* Ga3BP4 (P-43m): LDA directional harmonic mean hole mass ⟨1/m_h*⟩⁻¹ 0.309 m0